DFT results

[r²SCAN+rVV10] 2H polytype of WS2 (P63/mmc) with chlorine replacing 6.25% of the sulfur (2.3×10²¹ dopant atoms per cm³), bulk layered crystal, periodic array of neutral dopants, at the undoped r2SCAN+rVV10 lattice, a competing form, site symmetry m (remark: not checked against measurements): energy referenced to the most stable defect geometry with local symmetry 3m = 0.01 eV, mean bond distance between the chlorine atom and its first neighbours = 2.597 Å, length of the shortest bond to chlorine = 2.485 Å, maximum Cl–ligand bond length = 2.820 Å, Cl off-centering distance = 0.29 Å, magnetic moment per impurity atom = 0.99 μB
[r²SCAN+rVV10] P-substituted γ-InSe (R3m, 6.25% P on the Se site, 1.1×10²¹ cm⁻³), bulk layered crystal, periodic array of neutral dopants, site beside 3 In (in its layer's lower half, along z), at the undoped r2SCAN+rVV10 lattice, a competing form, moved to the site beside 3 In (in its layer's upper half, along z), site symmetry 3m (remark: not checked against measurements): energy referenced to the most stable defect geometry with local symmetry 3m = 0.01 eV, mean bond distance between the phosphorus atom and its first neighbours = 2.506 Å, P off-centering distance = 0.03 Å